First-principles data

CaMg3S16Zn12 (I-43m, cubic) by r2SCAN → net magnetization 0.00 μB/atom
InLu (Pm-3m, cubic) by r2SCAN+rVV10 → net magnetization 0.00 μB/atom
CdZnTe2 (I-42d) by r2SCANh → net magnetization 0.00 μB/atom
InNY2 (P6_3/mmc, hexagonal) by r2SCAN → net magnetization 0.00 μB/atom
BiNb3O9 (P2_1/m, monoclinic) by r2SCAN → net magnetization 0.00 μB/atom
Cs24O24Pr7Y (Cm, monoclinic) by r2SCAN0 (remark: 4f moments left out) → net magnetization 0.00 μB/atom
Hf5Ge3B (P63/mcm) by r2SCAN → net magnetization 0.00 μB/atom
NbV (Pm-3m, cubic) by r2SCAN → net magnetization 0.00 μB/atom
Fe4Zn (Fmmm) by r2SCAN (remark: the magnetic order is undecided) → net magnetization 2.11 μB/atom
MoSc2 (Cmme, orthorhombic) by r2SCAN → net magnetization 0.00 μB/atom
CuO15V6 (P1, triclinic) by r2SCAN (remark: the magnetic order is undecided) → net magnetization 0.02 μB/atom
B3Ba5CNO9 (C222_1, orthorhombic) by r2SCAN → net magnetization 0.00 μB/atom
HfNb4Sb4 (I4/m, tetragonal) by PBEsol → net magnetization 0.00 μB/atom
NbOsGe (F-43m) by r2SCAN → net magnetization 0.00 μB/atom
HgPSb (P3m1, trigonal) by r2SCAN+D4 → net magnetization 0.00 μB/atom
zincblende BeSe by r2SCAN+rVV10 → net magnetization 0.00 μB/atom